compound, system, method, remark, "barrier to permeation (highest point of the easiest path through the glass, relative to the free gas) [eV]", "barrier to diffusion (highest point of the easiest path through the glass, relative to the lowest site) [eV]"
"SiO2 (amorphous, low density)", "one Cl2 molecule, at one supercell's bottleneck, ringed by 9 Si and 9 O atoms and centred 2.82 Å from the nearest atom of the empty host, with a closest Cl–O contact of 2.96 Å", r²SCAN on r²SCAN+rVV10 geometries, not checked against measurements; the glass is a bond-switching model, 0.30, 0.46